Q: What does DFT (LDA) give for TiSiC₂ (space group P4̄m2)?
A: The average electron effective mass is 0.49 m_0.

Q: What does DFT-PBEsol give for HfNa₂Br₂I₄ (space group C2/m)?
A: The average electron effective mass is 1.06 m_0.

Task: estimate the DFT-r2SCAN result for Zn₃Cd₃S₂Te₄ (space group P3m1).
Answer: average electron effective mass 0.13 m_0

Task: estimate the DFT-r2SCAN result for Mg2Zn4SSe2Te3 (space group Pm).
Answer: average electron effective mass 0.17 m_0

Q: What does DFT-r2SCAN give for CdScTlF₆ (space group P312)?
A: The average electron effective mass is 0.70 m_0.

Task: estimate the DFT (LDA) result for TiSHI (space group R3m).
Answer: average electron effective mass 1.12 m_0

Q: What does DFT-HSE06 give for Zn₂Pb₂MgS₅ (space group R3m)?
A: The average electron effective mass is 0.26 m_0.

Task: estimate the LDA (VWN) result for ScYGe₂O₇ (space group C2).
Answer: average electron effective mass 0.47 m_0

Task: estimate the DFT-PBEsol result for ordered Cs₀.₅Na₀.₅LaO₂ (space group P6̄m2).
Answer: average electron effective mass 0.66 m_0

Task: estimate the DFT-r2SCAN result for SrLiAs (space group P6₃/mmc).
Answer: average electron effective mass 0.43 m_0

Task: estimate the MS0 result for SiCN₂ (space group Pmn2₁).
Answer: average electron effective mass 0.60 m_0

Q: What does DFT-PBEsol give for CaAs₂N₄ (space group Cc)?
A: The average electron effective mass is 0.37 m_0.